First-principles data

Compound; Case; Method; Remark; Theoretical E_g(doped) − E_g(undoped), taken between host-like band edges [eV]
BP (F-43m) with Be on 3.12% of the B sites (1.3×10²¹ cm⁻³); periodic array of neutral dopants, at the undoped r2SCAN lattice, no spin-orbit coupling; TASK on r²SCAN geometries; the same calculation in HSE06 missed its lab check; -0.068
Si (Fd-3m) with Be on 3.12% of the Si sites (1.5×10²¹ cm⁻³); periodic array of neutral dopants, at the undoped r2SCAN lattice, no spin-orbit coupling; TASK on r²SCAN geometries; the same calculation in HSE06 missed its lab check; -0.166
Cl-substituted CdTe (F-43m, 6.25% Cl occupancy on the Te site, 9.0×10²⁰ cm⁻³); ordered doping with neutral centers, lattice parameters constrained to undoped r2SCAN+rVV10 values, excluding spin-orbit coupling; TASK on r²SCAN geometries; the same calculation in HSE06 missed its lab check; -0.154
3C-SiC (F-43m) with V on 3.12% of the Si sites (1.5×10²¹ cm⁻³); periodic array of neutral dopants, at the undoped r2SCAN lattice, site symmetry -42m, no spin-orbit coupling; TASK on r²SCAN geometries; "not checked against measurements; another form is close in energy, and other methods may prefer it; other states lie between the host-like edges"; 0.105
Se-substituted BAs (F-43m, 1.56% Se occupancy on the As site, 5.7×10²⁰ cm⁻³); regularly spaced neutral dopants, constrained to the pristine r2SCAN cell, no SO coupling; LAK on r²SCAN geometries; the same calculation in HSE06 missed its lab check; -0.030
sulfur-doped P6₃mc InN with 2.78% substitution on the nitrogen sublattice (8.9×10²⁰ dopant atoms/cm³); regularly spaced neutral dopants, constrained to the pristine r2SCAN cell, no SO coupling; LAK on r²SCAN geometries; the same calculation in HSE06 missed its lab check; 0.036
2H-MoTe2:V (P63/mmc, [V] = 4.1×10²⁰ cm⁻³, 3.12% of Mo sites); non-SOC calculation, bulk layered phase, ordered array of charge-neutral dopants, undoped lattice constants from r2SCAN+rVV10; r²SCAN on r²SCAN+rVV10 geometries; the same calculation in HSE06 missed its lab check; -0.029
Cd-substituted InSb (F-43m, 1.56% Cd occupancy on the In site, 2.3×10²⁰ cm⁻³); ordered doping with neutral centers, lattice parameters constrained to undoped r2SCAN+rVV10 values, excluding spin-orbit coupling; TASK on r²SCAN geometries; the same calculation in HSE06 missed its lab check; -0.004
hexagonal SiC (4H, P6₃mc) containing 7.6×10²⁰ Se atoms/cm³ in place of 1.56% of the Si atoms; ordered array of neutral impurities on quasi-cubic (k) sites, 4 nearest-neighbor C, pure host's r2SCAN lattice, local symmetry 3m, spin-orbit coupling neglected; r2SCAN meta-GGA; "not checked against measurements; another form is close in energy, and other methods may prefer it; other states lie between the host-like edges"; -0.092
tantalum-doped cubic-phase SrTiO3 (Pm-3m) (Ta on 3.7% of Ti sites, 6.2×10²⁰ Ta atoms per cm³); regularly spaced neutral dopants, constrained to the pristine r2SCAN cell, no SO coupling; r2SCAN meta-GGA; "the same calculation in HSE06 missed its lab check; forms that distort the whole host were lower"; 0.074
La-doped cubic SrTiO3 (Pm-3m) with 6.25% of the Sr sites substituted (1.0×10²¹ cm⁻³); regularly spaced neutral dopants, constrained to the pristine r2SCAN cell, no SO coupling; HSE06 on r²SCAN geometries; "this method missed its lab check; forms that distort the whole host were lower"; 0.082
P-4m2 Si3Ge with 1.9×10²⁰ N atoms/cm³ occupying 0.521% of the Si positions; ordered-alloy host, neutral dopant superlattice, 4 Si nearest neighbors, lattice fixed at the undoped r2SCAN value, C_s site, without SOC; LAK on r²SCAN geometries; "not checked against measurements; other states lie between the host-like edges"; 0.005
AlP (F-43m) with Sn on 1.56% of the Al sites (3.8×10²⁰ cm⁻³); periodic array of neutral dopants, at the undoped r2SCAN lattice, no spin-orbit coupling; LAK on r²SCAN geometries; the same calculation in HSE06 missed its lab check; -0.015
lanthanum-doped P6₃mc ZnO with 1.39% substitution on the zinc sublattice (5.9×10²⁰ dopant atoms/cm³); regularly spaced neutral dopants, constrained to the pristine r2SCAN cell, no SO coupling; LAK on r²SCAN geometries; the same calculation in HSE06 missed its lab check; 0.041
P-3m1 HfS2 doped with 3.1×10^20 cm^-3 Br on S sites (1.04% substitution); non-SOC calculation, bulk layered phase, ordered array of charge-neutral dopants, undoped lattice constants from r2SCAN+rVV10; TASK on r²SCAN+rVV10 geometries; the same calculation in HSE06 missed its lab check; -0.010
2H-MoSe2:Sn (P63/mmc, [Sn] = 6.7×10²⁰ cm⁻³, 4.17% of Mo sites); non-SOC calculation, bulk layered phase, ordered array of charge-neutral dopants, undoped lattice constants from r2SCAN+rVV10; TASK on r²SCAN+rVV10 geometries; not checked against measurements; 0.063